DFT results

Formula  Space group  Case  Theory  Remark  Result
gray selenium  -  substitutional Cl dopant, in the growth that favours it most  r2SCAN+rVV10 with HSE06 band edges  -  ΔHf (EF = E_VBM + Eg/2) 1.43 eV
molybdenite (molybdenum disulfide)  P6₃/mmc  La replacing Mo  DD-RSH-CAM  further charges may be stable  zero-phonon line (ZPL) for electron capture at q = 0 1.09 eV; structural relaxation energy after a defect of charge 0 captures an electron 0.02 eV; photoluminescence peak energy for radiative recombination of a conduction-band electron with the defect in charge state 0 1.07 eV; full width at half maximum of the emission band at 300 K for electron capture at charge 0 0.08 eV
manganese gallium selenide (MnGa₂Se₄)  P-42m  (101) face, terminated by half a plane of GaSe₂ over Se  r2SCAN+rVV10  -  out-of-plane displacement of outer gallium atoms (positive away from the slab centre) -0.46 angstrom
Pd₂BiO₄ (001) surface  P-1  terminated by half a plane of Pd over BiO  r²SCAN  -  tensile surface stress τ averaged over in-plane directions 1.2 N/m
Zn₄IrNiLa₂ (100) surface  Amm2  terminated by Zn over LaNi  r²SCAN  -  work function 4.0 eV
Ba₃Te₂O₉  P6₃/mmc  C replacing O, site 6h at 0.86 0.71 0.25  DD-RSH-CAM  -  (+4/+2) charge transition level above the VBM 3.02 eV; (+4/+2) charge transition level below the CBM 3.29 eV
MgSrO₂ (100) surface  Pnma  terminated by Mg (out of SrMg) over half a plane of O, Sr (out of SrMg), O, O, SrMg, 2 O, SrMg and O, from the bulk band edges  r²SCAN  -  electron affinity (EA) -0.5 eV
hafnium trisulfide (HfS₃)  P2₁/m  As replacing S, site 2e at 0.03 0.25 0.83  r2SCAN+rVV10 with HSE06 band edges  -  (0/-1) charge transition level above the VBM 1.32 eV; (0/-1) charge transition level below the CBM 0.65 eV